First-principles data

Task: estimate the GGA-PBEsol result for rhombohedral BiTa3K3CsO12 [R-3m] (remark: doubtful: the cell and its end members may not have kept one structure).
Answer: alloy formation enthalpy from the Im-3m parent compounds K4Ta3BiO12 and Cs4Ta3BiO12 4.319 meV per atom